Crystal	Symmetry	Method	Remark	Largest on-site spin moment [μB]
ScVCr2O6	R3, #146	LDA	not the ground state	2.784
Sr2MnZnO2SeS	P3m1, #156	r2SCAN	-	4.363